Simulation summary

Zr₃PoCl₇ (space group P1) by r2SCAN+rVV10 -> main component Vzz of the EFG tensor at Po 12.6 ×10²¹ V/m², asymmetry parameter η of the Po EFG tensor 0.66